Si on Ga's site with added H near the interface of amorphous SiO2 on β-Ga2O3(-201) (2.5 Å on the β-Ga2O3 side of interface 1) was studied in r²SCAN (remark: one site in one model; shallow levels aren't counted; its depth differs with its charge), where its stable charge across the gap of β-Ga2O3 equals 2 e.